Calculated properties

| crystal | symmetry | system | method | remark | result |
|---|---|---|---|---|---|
| orthorhombic MgCd2Zn3Te6 | Pmm2 | neutral tellurium vacancy (VTe) (site 4 of 6), 24-atom host supercell, chemical potentials taken from the elemental phases | PET-OMat-S (machine-learned potential) | - | formation energy 2.9 eV |
| triclinic ordered MgZr0.75Ti0.25O3 | P-1 | - | TPSSh | doubtful: it includes the strain energy of another functional's geometry | MgTiO3–MgZrO3 mixing energy (Pnma endmembers as reference) 9.193 meV per atom |
| orthorhombic Mg2CoRhSi | Pmc21 | - | DFT-PBEsol | - | N(E) within ~0.4 eV of E_F 0.502 states/eV per atom; Mg2Co2Si–Mg2Rh2Si mixing energy (P4/mbm endmembers as reference) 0.727 meV per atom |
| triclinic RbSbF3Br | P-1 | - | SevenNet-l3i5 (machine-learned potential) | - | enthalpy of formation -2.3 eV per atom |
| trigonal KLi2LuSb2(11-20) | P-3m1 | 4.6-Å-thick slab | DFT-r2SCAN | - | calculated direct gap E_g,dir 1.343 eV |
| orthorhombic TlCdZrF7 | Cmcm | neutral thallium-on-zirconium antisite defect (TlZr), 40-atom supercell | DFT (LDA) | - | net spin magnetization integrated over the cell 0.952 Bohr magnetons; maximum atom-resolved spin moment 0.250 Bohr magnetons |
| cubic Ca2HgSn(110) | Fm-3m | 10.7-Å-thick slab | DFT-HSE06 | - | E_vac − E_VBM 3.3 eV |
| MgNi2Ga | P4/mmm | (110) surface, 8.3 Å film | DFT (LDA) | - | calculated energy gap 0.0 eV |
| hexagonal UPdGa | P-62m | substitutional zinc impurity at the palladium site (ZnPd) (next to 6 Ga and 3 U), Zn doping level: 11.1% | DFT-PBEsol | - | N(E) within ~0.4 eV of E_F 1.886 states/eV per atom; spin polarisation near the Fermi level 68.54 %; net spin magnetization integrated over the cell 20.15 Bohr magnetons; maximum atom-resolved spin moment 1.974 Bohr magnetons |
| rhombohedral ordered Sn0.2Ge0.8S0.8Te0.2(11-20) | R3m | 3.9-Å-thick slab | DFT-PBEsol | - | γ_surf 0.2 J/m² |
| monoclinic Fe3Co2Ni7(001) | C2 | 12.1-Å-thick slab | DFT-r2SCAN | - | N(E) within ~0.2 eV of E_F 0.691 states/eV per atom; maximum atom-resolved spin moment 3.124 Bohr magnetons |
| monoclinic Ti2Al5(100) | C2/m | 11.3-Å-thick slab | DFT (LDA) | - | work function 3.8 eV |